{"compound": "In3S2Se2", "space_group": "Imma", "method": "rMS-RPBEl", "remark": "doubtful: the cell and its end members may not have kept one structure", "enthalpy of mixing ΔH_mix from the Fd-3m end members In3S4 and In3Se4 [meV atom⁻¹]": 5.597}